First-principles data

MS0 gives the (100) surface of Li2AcBS4 in I-42m (9.5 Å film) a computed band gap of 2.51 eV. HSE06 predicts that Ta2Pt2AlIn in P-4m2 has a computed band gap of 1.36 eV. HSE06 predicts that Y2NBr3 in #12 has a computed band gap of 2.91 eV. HSEsol predicts that a thin film exposing the (110) face of AuAg4 (about 9 Å thick ({210} on the underlying cubic axes)) has a computed band gap of 0.00 eV. HSE06 gives the LiNbFeSn(110) surface in #216 (4.3 Å film) a computed band gap of 0.00 eV. HSE06 gives La3Cu4P4O2 in #139 a computed band gap of 0.00 eV. HSE06 predicts that the (100) surface of CdZn2Te3 in Cmc21 (6.6 Å film) has a computed band gap of 2.96 eV. PBEsol predicts that the CaMgBi(100) surface in #139 (9.0 Å film) has a computed band gap of 0.00 eV.